Simulation summary

* interstitial H near the interface of amorphous Al2O3 on amorphous InGaZn4O7, 0.8 Å into the amorphous Al2O3 from interface 1, bonded to 1 O at charge +1, bonded to 1 Ga at charge -1: r2SCAN meta-GGA (remark: one site in one model; one charge is only metastable; includes a wider rearrangement of the stack; the same calculation in HSE06 missed its lab check) transition level above valence band of amorphous InGaZn4O7 (+1/-1) 2.09 eV
* O vacancy in the vicinity of the a-InGaZn4O7/a-HfO2 interface, 0.6 Å from interface 1 in a-InGaZn4O7, coordinated by 1 Ga, 1 Hf and 1 Zn: HSE06 hybrid DFT (remark: one site in one model; one charge is only metastable; the glass itself may hold the carrier; a nearby site is lower; a lower state of another sort isn't counted; includes a wider rearrangement of the stack; not converged with the cell's size; a lower structure may be missing; this method missed its lab check) transition level above valence band of amorphous InGaZn4O7 (+2/+1) 3.43 eV, transition level below conduction band of amorphous InGaZn4O7 (+2/+1) -0.96 eV, transition level above valence band of amorphous HfO2 (+2/+1) 3.14 eV, transition level below conduction band of amorphous HfO2 (+2/+1) 2.42 eV, transition level above valence band of amorphous InGaZn4O7 (+2/0) 2.98 eV, transition level below conduction band of amorphous InGaZn4O7 (+2/0) -0.50 eV